Calculations on positive charge carriers (holes) in CsAl(SO₄)₂ in P-3m1, no. 164 with r2SCAN + SOC yield a thermoelectric power at room temperature and a carrier density of 1e+18 cm⁻³ of 794 uV/K, a thermoelectric power at room temperature and a carrier density of 1e+19 cm⁻³ of 596 uV/K, a thermoelectric power at room temperature and a carrier density of 1e+20 cm⁻³ of 398 uV/K and a thermoelectric power at room temperature and a carrier density of 1e+21 cm⁻³ of 207 uV/K.
Calculations on positive charge carriers (holes) in BaPt(PO₄)₂ in C2/m, no. 12 with HSE06 + SOC yield a thermoelectric power at room temperature and a carrier density of 1e+18 cm⁻³ of 679 uV/K, a thermoelectric power at room temperature and a carrier density of 1e+19 cm⁻³ of 480 uV/K, a thermoelectric power at room temperature and a carrier density of 1e+20 cm⁻³ of 282 uV/K and a thermoelectric power at room temperature and a carrier density of 1e+21 cm⁻³ of 92 uV/K.
Calculations on positive charge carriers (holes) in SrNb₆O₁₆ in Amm2, no. 38 with HSE06 + SOC yield a thermoelectric power at room temperature and a carrier density of 1e+18 cm⁻³ of 654 uV/K, a thermoelectric power at room temperature and a carrier density of 1e+19 cm⁻³ of 455 uV/K, a thermoelectric power at room temperature and a carrier density of 1e+20 cm⁻³ of 257 uV/K and a thermoelectric power at room temperature and a carrier density of 1e+21 cm⁻³ of 68 uV/K.
With HSE06 + SOC, we obtain for holes in Nb9O21(PO4) in I-4 a thermoelectric power at room temperature and a carrier density of 1e+18 cm⁻³ of 642 uV/K, a thermoelectric power at room temperature and a carrier density of 1e+19 cm⁻³ of 444 uV/K, a thermoelectric power at room temperature and a carrier density of 1e+20 cm⁻³ of 250 uV/K and a thermoelectric power at room temperature and a carrier density of 1e+21 cm⁻³ of 80 uV/K.